r2SCAN+rVV10 predicts that GaTiAsO6 (space group Pc) has a density of 5.48 g cm⁻³, an energy relative to the most stable decomposition products of 6 meV per atom and a crystal binding energy relative to isolated atoms of 5.38 eV per atom.

r2SCAN meta-GGA gives a BiAuCs2(001) slab (space group P21/m) a γ_surf of 0.25 J/m².